DFT results

crystal	space group	functional	result
Ca4Pd3Ag2	C2/m	r²SCAN	ρ × λ (worst axis) 22.0 ×10⁻¹⁶ Ω m²
Zr$_{3}$Pt$_{3}$As$_{4}$	I-43d, cubic	HSE06	calculated electronic band gap 1.59 eV